Crystal & System & Theory & Remark & Mean ICOHP in the starting surface of the tantalum–tantalum back bonds that remain intact, surface Ta subsequently bonded to 1 added Cl [eV] & Mean ICOHP of the intact Ta–Ta back bonds after modification, for surface Ta bonded to 1 added Cl [eV] \\
\hline
tantalum (110) surface, bare before adsorption, with 4.3 × 10¹⁴ Cl atoms/cm² adsorbed & surface area of 0.92 nm² per cell & r²SCAN+rVV10 & from a provisional projection & -2.38 & -2.30 \\